With r²SCAN+rVV10, we obtain for glassy Si0.72Ca0.17Y0.11O1.02N0.5 (remark: a learned potential made the glass; this method failed its lab check; its conductivities tend to be low) an Allen–Feldman thermal conductivity κ_AF at 300 K of 0.838 W/m·K and a thermal diffusivity D at T = 300 K of 0.427 mm²/s. With r²SCAN+rVV10, we obtain for glassy Zr0.64Y0.36O1.32N0.33 (remark: a learned potential made the glass; this method failed its lab check; its conductivities tend to be low) an Allen–Feldman thermal conductivity κ_AF at 300 K of 0.962 W/m·K and a thermal diffusivity D at T = 300 K of 0.407 mm²/s. Calculations on glassy Te86As7Sb7 with r²SCAN+rVV10 (remark: a learned potential made the glass; this method failed its lab check; its conductivities tend to be low) yield an Allen–Feldman thermal conductivity κ_AF at 300 K of 0.146 W/m·K and a thermal diffusivity D at T = 300 K of 0.128 mm²/s. With r²SCAN+rVV10, we obtain for glassy Te59Se35Ge6 (remark: a learned potential made the glass; this method failed its lab check; its conductivities tend to be low) an Allen–Feldman thermal conductivity κ_AF at 300 K of 0.135 W/m·K and a thermal diffusivity D at T = 300 K of 0.114 mm²/s. With r²SCAN+rVV10, we obtain for glassy Ta2O5-ZrO2-La2O3-TeO2 (molar ratio 8.9:16.8:2.8:71.5) (remark: a learned potential made the glass; this method failed its lab check; its conductivities tend to be low) an Allen–Feldman thermal conductivity κ_AF at 300 K of 0.548 W/m·K and a thermal diffusivity D at T = 300 K of 0.261 mm²/s. With r²SCAN+rVV10, we obtain for amorphous In39Sn38Ga23 oxide (remark: a learned potential made the glass; this method failed its lab check; its conductivities tend to be low) an Allen–Feldman thermal conductivity κ_AF at 300 K of 0.806 W/m·K and a thermal diffusivity D at T = 300 K of 0.322 mm²/s. With r²SCAN+rVV10, we obtain for glassy ZnO-In2O3-SnO2 (14.3 mol% In2O3 and 11.4 mol% SnO2, balance ZnO) (remark: a learned potential made the glass; this method failed its lab check; its conductivities tend to be low) an Allen–Feldman thermal conductivity κ_AF at 300 K of 0.805 W/m·K and a thermal diffusivity D at T = 300 K of 0.301 mm²/s. Calculations on glassy Te48Se24Sb15Ge13 with r²SCAN+rVV10 (remark: a learned potential made the glass; this method failed its lab check; its conductivities tend to be low) yield an Allen–Feldman thermal conductivity κ_AF at 300 K of 0.133 W/m·K and a thermal diffusivity D at T = 300 K of 0.112 mm²/s. With r²SCAN+rVV10, we obtain for amorphous Ge49Te29Se22 (remark: a learned potential made the glass; this method failed its lab check; its conductivities tend to be low) an Allen–Feldman thermal conductivity κ_AF at 300 K of 0.178 W/m·K and a thermal diffusivity D at T = 300 K of 0.128 mm²/s. With r²SCAN+rVV10, we obtain for glassy Te78Ge15Se7 (remark: a learned potential made the glass; this method failed its lab check; its conductivities tend to be low) an Allen–Feldman thermal conductivity κ_AF at 300 K of 0.129 W/m·K and a thermal diffusivity D at T = 300 K of 0.113 mm²/s. With r²SCAN+rVV10, we obtain for glassy B2O3-doped Al2O3 (21 mol% B2O3) (remark: a learned potential made the glass; this method failed its lab check; its conductivities tend to be low) an Allen–Feldman thermal conductivity κ_AF at 300 K of 1.31 W/m·K and a thermal diffusivity D at T = 300 K of 0.547 mm²/s. With r²SCAN+rVV10, we obtain for amorphous Si59Al41 oxynitride with 47% N (remark: a learned potential made the glass; this method failed its lab check; its conductivities tend to be low) an Allen–Feldman thermal conductivity κ_AF at 300 K of 1.30 W/m·K and a thermal diffusivity D at T = 300 K of 0.604 mm²/s.